Simulation summary

r²SCAN+rVV10 predicts that a free-standing (001) slab of antipolar orthorhombic (Pbca) Hf0.5Zr0.5O2 with 4 cation layers (Miller indices referred to a 10.0 × 5.2 × 5.1 Å cell, alternating Hf and Zr planes, clean surface) (remark: not checked against measurements) has a surface energy (mean of both faces) of 2.11 J/m², an energy relative to the bulk monoclinic (P21/c) phase of 885.5 meV per cation, an energy of the crystal that it was cut from relative to the bulk monoclinic (P21/c) phase of 22.0 meV per cation and a magnitude of the difference between its faces' vacuum levels of 0.00 eV.

r²SCAN on r²SCAN+rVV10 geometries predicts that an unsupported 6-cation-layer ZrO2 (010) slab cleaved from the monoclinic P21/c phase (each face losing 1 O per 27 Å² and gaining 2 Cl for every O lost) (remark: not checked against measurements) has a surface energy (mean of both faces, relative to the crystal and free HCl and H2O at 0 K) of 1.06 J/m², an energy relative to the bulk monoclinic (P21/c) phase and free HCl and H2O at 0 K of 295.0 meV per cation, an energy change from the bare film (per O replaced by 2 Cl, taking up HCl and giving off H2O, negative if favorable) of -0.551 eV and a magnitude of the difference between its faces' vacuum levels of 0.00 eV.